Simulation summary

NiFeSi$_4$ (R-3m) was studied in DFT (PBEsol), where its density ρ equals 4.936 g/cm3, its avg. NN distance r$_{NN}$ equals 2.295 Å, its length of lattice vector a equals 3.771 Å, its unit cell dimension c equals 18.59 Å and its average nearest-neighbor distance at the 8-coordinate Fe site equals 2.295 Å. Within PBE+D3(BJ), W2MoS6 (Cm) (+1.2% biaxial strain in the (001) plane) is found to have a volume of 18 Å^3/atom. Sn$_4$As (I4/mmm) (keeping the Bi$_4$As lattice) was studied in DFT (PBE) (remark: doubtful), where its avg. NN distance r$_{NN}$ equals 3.229 Å. CdHg3Br8 (P-42m) was studied in PBE+D3(BJ), where its volume equals 33 Å^3/atom.